hybrid DFT (HSE06) predicts that MnTeF [P3m1] (remark: not the ground state) has an electronic density of states near the Fermi level (within about 0.2 eV) of 0.176 states/eV per atom, an electron spin polarization in an energy window around E$_F$ of 4.89 % and a largest on-site spin moment of 4.336 μB.